r2SCAN meta-GGA run on symmetric Σ9 (221)[1-10] tilt boundary with Ni-for-Al substitution in RuAl (CsCl prototype), boundary loaded with 3.75 solute atoms per nm² finished: nearest-neighbour Ni–Ru spacing (minimum) = 2.32 angstrom, nearest-neighbour Ni–Al spacing (minimum) = 2.67 angstrom, q_Bader(Ni solute) = -0.39 e, expansion normal to the boundary relative to the clean boundary = -0.07 angstrom